First-principles data

r2SCAN with a full core hole gives an O atom (of a hydroxyl; neighbours Zn at 2.05 Å (which has 5 O), In at 2.16 Å (6 O), In at 2.63 Å (6 O); H at 0.975 Å; 0.97 Å from the defect) at interstitial H (charge +1; as a hydroxyl; nearest metals Zn at 2.4 Å, Ga at 2.5 Å, In at 2.6 Å, In at 2.9 Å and Ga at 3.0 Å) in amorphous In-Ga-Zn-O (In:Ga:Zn = 3:2:1) (1 eV broadening, energies calibrated against the measured ZnO peak) (remark: such values missed their lab check; a learned potential made the glass) a photon energy at which the O K-edge absorption cross section first reaches 0.25 Mb of 533.25 eV, a center of mass of the O K-edge XAS spectrum between 528 and 548 eV of 539.24 eV, an E_peak (O K-edge XAS, peak 1 of 2) of 535.6 eV and an O K-edge XAS peak position (peak 2 of 2) of 538.9 eV.
DFT-HSE06 predicts that a Br_O center in ZnO (q = +1) has an on-site force constant of Br along the softest direction of 8.0 eV/Å², a Br self-force constant in the principal direction of intermediate stiffness of 8.3 eV/Å² and an on-site spring constant k_max of bromine in the direction of greatest stiffness of 8.3 eV/Å².